Computed values

Within MACE-MPA-0 (machine-learned potential), K3Tl2Br5 in I4/mmm is found to have a bulk modulus of 15 GPa.

Within rVV10, carbon dioxide in Pnma is found to have a bulk modulus of 10 GPa. As measured, CO2 (Pa-3) has a bulk modulus of 6.35 GPa (150 K, adiabatic).

W2ZrS5Te in Cm was studied in PET-MAD-S 1.6+D3(BJ) (machine-learned potential), where its bulk modulus equals 40 GPa.

Within PET-OMat-S (machine-learned potential), MnCrB8 in P2/m is found to have a bulk modulus of 263 GPa.

Within PET-OMat-S (machine-learned potential), MnPt7 in R-3m is found to have a bulk modulus of 198 GPa.

LiAg2 in Fd-3m was studied in DFT (LDA), where its bulk modulus equals 77 GPa.

Within MACE-MPA-0 (machine-learned potential), AgSn2Sb3 in Cm is found to have a bulk modulus of 36 GPa.

Within PET-OMat-S (machine-learned potential), V5CrFe4 in P4/mmm is found to have a bulk modulus of 204 GPa.

Within MACE-MPA-0 (machine-learned potential), GeSn6C in R3m is found to have a bulk modulus of 47 GPa.

RbKAgSb in P-6m2 was studied in SevenNet-l3i5 (machine-learned potential), where its bulk modulus equals 19 GPa.

Within DFT-PBEsol, Pb4HgSeTe4 in I4/mmm is found to have a bulk modulus of 42 GPa.

Pd2PtCu5 in Cmmm was studied in EAM (force field), where its bulk modulus equals 124 GPa.

Y3PS2 in C2/c was studied in MACE-MPA-0 (machine-learned potential), where its bulk modulus equals 84 GPa.

Within DFT-PBEsol, Sc2CoIn in P4/mmm is found to have a bulk modulus of 86 GPa.

Hf6SnBi2 in P-62c was studied in DFT-PBEsol, where its bulk modulus equals 119 GPa.

BaCa2NP in P4/mmm was studied in SevenNet-l3i5 (machine-learned potential), where its bulk modulus equals 50 GPa.